According to r2SCAN+rVV10, a (11-20)-oriented ordered CdTe$_{0.75}$Se$_{0.25}$ surface (space group R3m) (top layer Cd$_4$Te$_3$Se, then Cd$_4$Te$_3$Se, from the bulk band edges) has a VBM depth below vacuum of 5.49 eV.